Simulation summary

TiTaN (Cmmm, no. 65), [100]–[001] shear strain: +5.4%; PW91; mean density of states in a window of roughly ±0.2 eV centred on EF 0.555 states/eV per atom; strain energy 16.12 meV per atom; τ 7.312 GPa
Li₂PbTa₂O₇ (I4/mmm, no. 139); GGA-PBEsol; volume 11.9 Å³/atom